{"compound": "orthorhombic BaCdGeS₄", "space_group": "No. 40", "method": "r2SCAN, of the electrons alone, at long wavelengths", "birefringence Δn": 0.197, "index of refraction (n)": 2.195}
{"compound": "rhombohedral Cu₂InMoO₄", "space_group": "No. 166", "system": "temperature: 300", "method": "r2SCAN+U", "remark": "without scattering by spins", "maximum directional κL at room temperature from the r2SCAN+U phonon Boltzmann transport equation [W m-1 K-1]": 29.84, "average κL at room temperature without isotope scattering (r2SCAN+U, phonon BTE) [W m-1 K-1]": 26.04, "r2SCAN+U phonon thermal conductivity in the a direction at room temperature from Boltzmann transport theory [W m-1 K-1]": 22.63, "lattice thermal conductivity along the b axis at room temperature (BTE, r2SCAN+U) [W m-1 K-1]": 22.63, "r²SCAN+U Boltzmann transport lattice thermal conductivity κ_lat along [001] at room temperature [W m-1 K-1]": 29.84}
{"compound": "cubic InP", "space_group": "No. 216", "system": "wavelength: 670, thickness: 2000, diameter: 20, bias: 3, gap: HSE06, bands: semilocal, shift: 0.35", "method": "a photodiode's simulation (drift-diffusion from r2SCAN and HSE06, with an input set by hand)", "remark": "with an input set by hand", "photodiode 3 dB bandwidth [GHz]": 32.24, "quantum efficiency at a wavelength of 670 nm [%]": 98, "efficiency-bandwidth product [GHz]": 31.74, "saturation photocurrent density [A/cm²]": 4446.2}
{"compound": "trigonal Ba₂Nb₃O₉", "space_group": "No. 164", "method": "r2SCAN, from the Fermi surface", "average plasma frequency [eV]": 3.31}
{"compound": "rhombohedral BiGaO₂", "space_group": "No. 166", "system": "(011̄2) slab", "method": "DFT-r2SCAN", "surface formation energy [J/m2]": 0.18}
{"compound": "orthorhombic CuOZr₃", "space_group": "No. 63", "system": "(131) slab", "method": "DFT-r2SCAN", "surface formation energy [J/m2]": 1.82}
{"compound": "hexagonal LiNbSeTe", "space_group": "No. 186", "method": "DFT-r2SCAN", "enthalpy of formation [eV atom⁻¹]": -0.99}
{"compound": "rhombohedral GeSi₃", "space_group": "No. 166", "method": "DD-r2SCANH with spin-orbit coupling", "difference between the lowest direct and fundamental band gaps (E_dir − Eg) in DD-r2SCANH [eV]": 0.79}
{"compound": "HfBeB", "space_group": "P-6m2", "method": "optB86b-vdW", "crystal density [g cm⁻³]": 9.80, "energy above the lowest-energy combination of other phases [meV/atom]": 8, "total DOS at the Fermi energy [per eV per atom]": 0.33}
{"compound": "rhombohedral Hf₃Pt₄S₁₄", "space_group": "No. 148", "method": "r2SCAN+rVV10", "mean atomic volume [Å3/atom]": 21.0}
{"compound": "zinc-blende BeS", "space_group": "F-43m", "measured": "bulk modulus 105 GPa", "method": "the RPA on the bulk modulus (on r2SCAN's orbitals)", "B0 (RPA) [GPa]": 102}
{"compound": "trigonal AgIr₃Rh₂Sb₄Se₆Te₂", "space_group": "No. 147", "method": "r2SCAN+rVV10", "modulus of rigidity [GPa]": 68, "elastic modulus (E) [GPa]": 173}